{"formula": "Sn3CuNi2ZrSc2", "sg": "Imm2", "xc": "r²SCAN", "density ρ [g/cc]": 6.84, "energy relative to the most stable decomposition products [meV/atom]": 13, "cohesive energy of the solid [eV per atom]": 4.74, "N(EF) [per eV per atom]": 0.48}
{"formula": "Ta2Ba2O7", "sg": "Cmcm", "xc": "r2SCAN+rVV10", "density ρ [g/cc]": 7.76, "energy relative to the most stable decomposition products [meV/atom]": 20, "cohesive energy of the solid [eV per atom]": 7.05}
{"formula": "Rb4NaY2TaO8", "sg": "Cmce", "xc": "r2SCAN+rVV10", "density ρ [g/cc]": 5.58, "energy relative to the most stable decomposition products [meV/atom]": 65, "cohesive energy of the solid [eV per atom]": 5.46}
{"formula": "Mo5As4", "sg": "I4/m", "xc": "r²SCAN", "density ρ [g/cc]": 8.49, "energy relative to the most stable decomposition products [meV/atom]": -74, "cohesive energy of the solid [eV per atom]": 4.71, "N(EF) [per eV per atom]": 0.41}
{"formula": "trirutile-type MnSb2O6", "xc": "r²SCAN", "density ρ [g/cc]": 6.23, "energy relative to the most stable decomposition products [meV/atom]": 14, "cohesive energy of the solid [eV per atom]": 4.50, "N(EF) [per eV per atom]": 0.12}
{"formula": "SiC", "sg": "R3m", "observed": "SiC (hexagonal, P63mc): density 3.16 g/cm³; SiC (β (cubic), F-43m): cohesive energy 6.34 eV per atom", "xc": "r²SCAN", "density ρ [g/cc]": 3.16, "energy relative to the most stable decomposition products [meV/atom]": 132, "cohesive energy of the solid [eV per atom]": 6.30}
{"formula": "TaY4N5", "sg": "I4", "xc": "r²SCAN", "density ρ [g/cc]": 7.36, "energy relative to the most stable decomposition products [meV/atom]": 63, "cohesive energy of the solid [eV per atom]": 6.61, "N(EF) [per eV per atom]": 0.22}
{"formula": "CeTeCl", "sg": "Pnma", "xc": "r2SCAN+rVV10", "density ρ [g/cc]": 6.09, "energy relative to the most stable decomposition products [meV/atom]": -34, "cohesive energy of the solid [eV per atom]": 4.95}
{"formula": "NiTl3", "sg": "P42/mnm", "xc": "r²SCAN", "density ρ [g/cc]": 11.76, "energy relative to the most stable decomposition products [meV/atom]": 180, "cohesive energy of the solid [eV per atom]": 2.55, "N(EF) [per eV per atom]": 0.43}
{"formula": "ordered GeTe0.25Se0.75", "sg": "P3m1", "xc": "r²SCAN", "density ρ [g/cc]": 5.18, "energy relative to the most stable decomposition products [meV/atom]": 17, "cohesive energy of the solid [eV per atom]": 3.34}
{"formula": "VMgLiO4", "sg": "Cmcm", "xc": "r2SCAN+rVV10", "density ρ [g/cc]": 3.27, "energy relative to the most stable decomposition products [meV/atom]": -5, "cohesive energy of the solid [eV per atom]": 5.59}
{"formula": "Co2BeSi", "sg": "Fm-3m", "xc": "PBEsol", "density ρ [g/cc]": 6.89, "energy relative to the most stable decomposition products [meV/atom]": -43, "N(EF) [per eV per atom]": 0.34}
{"formula": "Ni2La2S", "sg": "R-3m", "xc": "r²SCAN", "density ρ [g/cc]": 6.41, "energy relative to the most stable decomposition products [meV/atom]": 27, "cohesive energy of the solid [eV per atom]": 5.14, "N(EF) [per eV per atom]": 0.72}
{"formula": "LaPb7", "sg": "Fm-3m", "xc": "r²SCAN", "density ρ [g/cc]": 10.71, "energy relative to the most stable decomposition products [meV/atom]": 32, "cohesive energy of the solid [eV per atom]": 3.20, "N(EF) [per eV per atom]": 0.55}
{"formula": "V2Cr2Tl3KF12", "sg": "P-4m2", "xc": "r²SCAN", "density ρ [g/cc]": 6.09, "energy relative to the most stable decomposition products [meV/atom]": 56, "cohesive energy of the solid [eV per atom]": 4.34}
{"formula": "Ca6Zr7TcB14O42", "sg": "R-3", "xc": "r²SCAN", "density ρ [g/cc]": 3.82, "energy relative to the most stable decomposition products [meV/atom]": 70, "cohesive energy of the solid [eV per atom]": 6.82}
{"formula": "MnRh3GaSi", "sg": "P3m1", "xc": "r²SCAN", "density ρ [g/cc]": 9.58, "energy relative to the most stable decomposition products [meV/atom]": 32, "cohesive energy of the solid [eV per atom]": 5.24, "N(EF) [per eV per atom]": 0.42}
{"formula": "CoNbSi", "sg": "P-62m", "xc": "r²SCAN", "density ρ [g/cc]": 7.46, "energy relative to the most stable decomposition products [meV/atom]": 101, "cohesive energy of the solid [eV per atom]": 5.86, "N(EF) [per eV per atom]": 0.40}
{"formula": "Pb3V2O8", "sg": "R-3m", "xc": "r²SCAN", "density ρ [g/cc]": 7.49, "energy relative to the most stable decomposition products [meV/atom]": 22, "cohesive energy of the solid [eV per atom]": 5.17}
{"formula": "IrTi6Si", "sg": "Pm-3", "xc": "r²SCAN", "density ρ [g/cc]": 6.74, "energy relative to the most stable decomposition products [meV/atom]": 46, "cohesive energy of the solid [eV per atom]": 5.52, "N(EF) [per eV per atom]": 1.04}
{"formula": "IrBa4O6", "sg": "R-3c", "xc": "r²SCAN", "density ρ [g/cc]": 7.26, "energy relative to the most stable decomposition products [meV/atom]": -9, "cohesive energy of the solid [eV per atom]": 5.32}
{"formula": "YHfNi2", "sg": "Amm2", "xc": "r²SCAN", "density ρ [g/cc]": 9.00, "energy relative to the most stable decomposition products [meV/atom]": 68, "cohesive energy of the solid [eV per atom]": 5.32, "N(EF) [per eV per atom]": 0.64}
{"formula": "calcite-type LuBO3", "observed": "LuBO3 (phase not stated): density 6.9 g/cm³", "xc": "r²SCAN", "density ρ [g/cc]": 6.89, "energy relative to the most stable decomposition products [meV/atom]": 13, "cohesive energy of the solid [eV per atom]": 7.13}
{"formula": "Pt3Ti2Lu3", "sg": "P63/mcm", "case": "no spin", "xc": "r²SCAN", "density ρ [g/cc]": 12.91, "cohesive energy of the solid [eV per atom]": 5.94, "N(EF) [per eV per atom]": 1.345}